First-principles data

At the MACE-MPA-0 (machine-learned potential) level, Mg2Zn3SSe4 (Cm) shows an energy of formation of -0.9 eV/atom.